Q: What does ωB97M-V//ωB97X-D3(BJ) give for gaseous Mo(NtBu)F (name: (tert-butylimido)fluoromolybdenum)?
A: The Mo 5s component of the MO emptied upon vertical ionization is 49 %, the Mo 4d component of the MO emptied upon vertical ionization is 38 %, the N 2p component of the MO emptied upon vertical ionization is 4 %, the share of the vertical-ionization hole orbital not accounted for by the isolated atoms' occupied shells is 5 % and the r_rms (ionized orbital, vertical ionization) is 1.7 Å.

Q: What does ωB97M-V//ωB97X-D3(BJ) give for gaseous MoOCl (name: chlorooxomolybdenum)?
A: The Mo 5s component of the MO emptied upon vertical ionization is 41 %, the Mo 4d component of the MO emptied upon vertical ionization is 33 %, the O 2p component of the MO emptied upon vertical ionization is 16 %, the share of the vertical-ionization hole orbital not accounted for by the isolated atoms' occupied shells is 9 % and the r_rms (ionized orbital, vertical ionization) is 1.6 Å.

Task: estimate the ωB97M-V//ωB97X-D3(BJ) result for gaseous MoH (name: molybdenum monohydride).
Answer: Mo 5s component of the MO emptied upon vertical ionization 62 %, Mo 4d component of the MO emptied upon vertical ionization 31 %, H 1s component of the MO emptied upon vertical ionization 4 % and r_rms (ionized orbital, vertical ionization) 1.8 Å